## Si0.75Ge0.25(110)/SiO2 interface with Si0.75Ge0.25 pseudomorphically strained to Si, Si dangling bond (backed by three Si, a centre of the Pb family) near the interface, 0.9 Å into the Si0.75Ge0.25 from interface 1, total charge 0, reaction: Si• + NH3 → Si-NH2 + H
r²SCAN+rVV10 results
remark: one path at one site in one model; the bonds that change differ from those named; the released atom ends up bonded, not free; the products have a lower arrangement; not checked against measurements
final-state energy, EFS, with the bare neutral dangling bond and NH3 in the gas phase as the energy zero: 0.28 eV